Computed values

compound & symmetry & system & theory & remark & result \\
\hline
Cu2InGaSe4 & I-4 & - & MS0 & - & enthalpy of formation -0.44 eV atom⁻¹ \\
YScIn₂N₄ & Pmm2 & -1% uniaxial deformation along [001] & PET-OMat-S+D3(BJ) (machine-learned potential) & - & E_strain 1.169 meV per atom; uniaxial tensile stress (negative in compression) -2.865 GPa \\
Ga₂PN & P-4m2 & - & PET-OMAD-S (machine-learned potential) & - & average κL at 300 K 46.74 W/m·K; lattice thermal conductivity κ⊥ (normal to c) at 300 K 48.28 W/m·K; c-axis lattice thermal conductivity at 300 K 43.66 W/m·K; isotropic average of the lattice thermal conductivity tensor at 300 K in the absence of isotopic disorder 48.30 W/m·K \\
Bi₂S₂Se & R-3m & - & rev-vdW-DF2 & - & frequency of the lowest Γ-point optical mode (negative values denote imaginary frequencies) 45.51 cm^-1 \\
ZrTaAlC & P6₃mc & lattice parameters set to TiTaAlC values & BEEF-vdW & - & N(E) within ~0.2 eV of EF 0.297 states/eV per atom \\
SrPdSi & P6₃/mmc & - & DFT-HSE06 & - & theoretical band gap Eg 0.00 eV \\
Hf₂Ru & P-3m1 & - & DFT-r2SCAN & - & calculated density 13.89 g/cm³; average nearest-neighbor distance 2.788 Å; unit-cell parameter a 4.729 Å; cell parameter along the c axis 5.657 Å; average nearest-neighbor distance at the 8-coordinate Hf site 2.883 Å \\
LuVN2 & P63/mmc & on the lattice of LuNbN2 & DFT-r2SCAN & - & average nearest-neighbor distance 2.241 Å; average nearest-neighbor distance at the 6-coordinate V site 2.212 Å \\
NSe₂O & P-1 & external pressure of 0.5 GPa & r2SCAN+D3(BJ) & without LO-TO splitting & top zone-centre optical mode 854 cm^-1 \\
BaAlGaSe₄ & Ama2 & +3% uniaxial deformation along [001] & LMBJ & - & theoretical band gap Eg 3.26 eV \\
La3Ga2 & I4/mmm & +1.5% biaxial strain in the (001) plane & SCAN+rVV10 & - & cell volume per atom 27.7 Å³/atom \\
Pb3HfTi2O9 & P4mm & - & HISS & - & electron effective mass m* 0.86 m_0 \\
ordered In₀.₇₅Al₀.₂₅P₀.₇₅As₀.₂₅ & Amm2 & - & DFT-r2SCAN & - & calculated density 4.482 g/cm³; average nearest-neighbor distance 2.472 Å; unit-cell parameter a 4.140 Å; lattice constant b 8.256 Å; cell parameter along the c axis 11.69 Å; average nearest-neighbor distance at the 4-coordinate Al site 2.442 Å \\
Zr3ZnGa3Ge2 & P-62m & - & DFT (LDA) & - & N(E) within ~0.2 eV of EF 0.571 states/eV per atom \\
Ba₂AlSi₃ & Imm2 & - & DFT-PBEsol & - & enthalpy of formation -0.37 eV atom⁻¹ \\
Ca₂SrHf₂O₇ & I4/mmm & - & DFT-r2SCAN & - & enthalpy of formation -3.48 eV atom⁻¹ \\